DD-RSH-CAM gives NaLiMgS₂ (space group P3m1) a theoretical direct band gap of 4.843 eV.

HISS predicts that In6P3AsSb2 (space group P3m1) (-1.5% uniaxial strain along [1-100]) has a volume per atom of 28 A^3/atom.

r²SCAN gives MgLa₂SiO₆ (space group I4/m) (+1.2% biaxial strain in the (001) plane) an a-axis length of 5.439 Å, a c-axis length of 7.587 Å, a ρ of 6.306 g/cm³, a mean nearest-neighbor separation of 1.969 Å, a shortest Si–neighbor distance in the first coordination shell of 1.778 Å and a longest Si–X distance (X = first-shell neighbor) of 1.813 Å.

r²SCAN gives In₂Ga₃P₄Sb (space group R3m) (-0.8% biaxial strain in the (0001) plane) a volume per atom of 24 A^3/atom.

r²SCAN gives gamma-MoC (space group P-6m2) an average DOS within approximately ±0.2 eV of the Fermi level of 0.196 states/eV per atom and an avg. Fermi velocity vF of 5.859 10⁵ m/s.

PBEsol gives Zr₂TeSe (space group Imma) (remark: doubtful: it relaxed to a cell whose proportions differ from the given one's by over 8%) a formation energy of -1.1 eV per atom.

HSE06 gives Co₂Ni₃Ru₃ (space group Immm) (remark: doubtful) a formation energy of 0.0 eV per atom.

PET-OMat-S+D3(BJ) (machine-learned potential) predicts that In₂GaN₃ (space group P-3m1) (+1.5% uniaxial strain along [0001], other dimensions held) has an energy relative to the unstrained structure of 3.043 meV/atom and a longitudinal stress in uniaxial tension (+) or compression (−) of 5.468 GPa.

rVV10 gives ZrTi2SnS8 (space group P2/m) (remark: without LO-TO splitting) a highest phonon wavenumber at q = 0 (without LO–TO splitting) of 352 cm⁻¹.

HISS predicts that Hg2Mg3S2Te3 (space group Imm2) has a conduction-band effective mass of 0.16 mₑ.

HSE06+D3(BJ) gives Hf₂PtS₄Se₂ (space group P3m1) a theoretical direct band gap of 1.982 eV.

PBEsol predicts that Ta₂CrCu (space group Fm-3m) (remark: without LO-TO splitting) has a highest phonon wavenumber at q = 0 (without LO–TO splitting) of 242 cm⁻¹.

MACE-MPA-0+D3(BJ) (machine-learned potential) gives In₂BiPO₈ (space group Immm) a formation energy of -1.6 eV per atom.

PET-MAD-S 1.6 (machine-learned potential) gives Hg₄STe₃ (space group P3m1) a volume per atom of 33 A^3/atom.

r²SCAN gives Pd₂B (space group C2/m) (on the lattice of Ni2B) a lowest Γ-point phonon frequency excluding acoustic modes (imaginary reported as negative) of 234.2 cm⁻¹.

PBEsol predicts that SrIn2O4 (space group Pnma) (-1.2% uniaxial strain along [001]) (remark: without LO-TO splitting) has a highest phonon wavenumber at q = 0 (without LO–TO splitting) of 600 cm⁻¹.

r²SCAN gives SrCa₅O₆ (space group C2/m) (-1.5% biaxial strain in the (001) plane, other dimensions held) a lowest Γ-point phonon frequency excluding acoustic modes (imaginary reported as negative) of 160.6 cm⁻¹, an average high-frequency dielectric constant of 3.543 and a long-wavelength refractive index n∞ averaged over polarisation directions of 1.882.

HSE06 gives InGa₂AsP₂ (space group I-4m2) a theoretical direct band gap of 1.614 eV.

PBEsol predicts that Zn₂HfTiN₄ (space group P2/m) has a volume per atom of 10 A^3/atom.

PBEsol+D3 predicts that CuGaSTe (space group I212121) has a hole effective mass (harmonic mean over directions) of 0.167 mₑ.

PBEsol gives AlPtNiZn (space group I-4m2) a bulk elastic modulus of 189 GPa.

r²SCAN gives BaCaAlAu₂ (space group I-4m2) (on the lattice of BaCaMgAu2) a ρλ along the c-axis of 30.27 10⁻¹⁶ Ω m².

HISS gives PbMg₂SeTe₂ (space group Cm) a theoretical direct band gap of 2.639 eV.

PBEsol predicts that Ir₂CuZn (space group P4mm) (+0.75% uniaxial strain along [100]) (remark: without LO-TO splitting) has a highest phonon wavenumber at q = 0 (without LO–TO splitting) of 229 cm⁻¹.

PBE0 predicts that CaPtAs₂O₈ (space group C2/m) has a theoretical direct band gap of 4.291 eV.

r²SCAN gives NiCu (space group I4₁/amd) a volume per atom of 11 A^3/atom.

PET-OMat-S (machine-learned potential) predicts that MoRhAl (space group I4mm) has a G_VRH of 98.46 GPa, an aggregate Young's modulus Y (VRH) of 254.4 GPa, a Poisson's ratio (Hill) of 0.292, a longitudinal sound velocity vl (polycrystalline) of 6.223 km s⁻¹, a transverse elastic wave velocity in the polycrystal of 3.374 km s⁻¹ and a Debye temperature ΘD from the average sound velocity of 460.1 K.

LDA gives AgCuSn (space group I4/mmm) a theoretical bandgap of 0.0 eV.

DD-PBE0 gives wurtzite AlSb (space group P63mc) (-2.25% biaxial strain in the (0001) plane, other dimensions held) a theoretical bandgap of 1.4 eV. Measurements on unstrained AlSb (F-43m) find a band gap of 1.6 eV (300 K).

DD-PBE0 gives Cu2MnZrS4 (space group Fmm2) a theoretical bandgap of 1.7 eV.

PET-MAD-S 1.6+D3(BJ) (machine-learned potential) predicts that In₇P₃AsSb₃ (space group R3m) has an elastic stiffness constant C44 of 21.73 GPa, a Poisson's ratio (Hill) of 0.307, an empirical-model Hv of 3.653 GPa, a longitudinal sound velocity vl (polycrystalline) of 4.008 km s⁻¹, a transverse elastic wave velocity in the polycrystal of 2.117 km s⁻¹ and a Debye temperature ΘD from the average sound velocity of 228.3 K.

PBEsol gives Hg₂Zn₃S₅ (space group R3m) a bulk elastic modulus of 69 GPa.